crystal & space group & case & functional & remark & charge-state transition level (2−/−) referenced to the VBM [eV] \\
\hline
cubic yttrium oxide & #206 & complex formed by a substitutional Al impurity at the Y site and a substitutional Si impurity at the Y site (Al_{Y}–Si_{Y}) & PBE0 & some electrons of Al_Y–Si_Y(-2) may be the host's own & 5.80 \\